Simulation summary

Q: What does HSE06+D3(BJ)//r2SCAN+rVV10 give for Fe_2 on hydroxylated m-HfO2(-111) (2.3 terminal and 2.3 bridging OH groups per nm²) (unreacted with the surface) (remark: the same calculation in r2SCAN+rVV10 missed its lab check; may include a change of the surface itself)?
A: The relative energy of the upright or heaped isomer with respect to the flat-lying isomer is 0.92 eV.

Task: estimate the PBEsol ΔSCF on HSE06 geometries result for a Hf atom (bonded to 5 O at 2.00 to 2.07 Å; 2.7 Å from the defect's centre; 2.1 Å into the amorphous HfO2 from the SiO2/HfO2 interface nearest the channel's lower face) at interstitial H (charge +1; 2.4 Å into the amorphous HfO2 from the SiO2/HfO2 interface nearest the channel's lower face) in a stack of HfO2/SiO2 (IL)/Si(110) (remark: atoms' shifts narrowly missed their lab check; one small model of the interface; without the defect, a final state kept from drawing electrons into an empty level; a final state kept from drawing electrons into an empty level; the frozen core made Hf's shifts 21% too large in test molecules).
Answer: Hf 4f BE shift vs. the same atom without the defect 0.58 eV, initial-state contribution to the Hf 4f core-level shift relative to the same atom without the defect 0.57 eV and final-state term of ΔEB(Hf 4f) relative to the same atom in the defect-free model 0.01 eV

Task: estimate the HSE06 on r2SCAN geometries result for cubic ZnS (F-43m) with Br at 6.25% of the S positions and a dopant density of 1.6 × 10²¹ /cm³ (periodic array of neutral dopants, at the undoped r2SCAN lattice, no spin-orbit coupling) (remark: not checked against measurements).
Answer: v_doped/v_undoped (band velocity at the Fermi surface, supercell folding corrected) 1.08, retained spectral weight (unfolded band, Fermi surface) 89 %, contribution of bromine orbitals to the band on the Fermi surface (FS) 1.9 % and Fermi-surface band character from the original atom on the dopant site, before substitution 3.4 %

Q: What does RPBE on r2SCAN geometries give for K on Nb's site in Nb4N3 [I4/mmm] (the lowest of the inequivalent sites) (remark: not checked against measurements)?
A: The K impurity formation energy, referenced to bulk K and bulk Nb is 4.38 eV.